DFT results

Al₃As₂B₂P₃ (R3m, rhombohedral), -1.5% biaxial strain parallel to (0001) by OFR2 → V/N 17.3 Å³/atom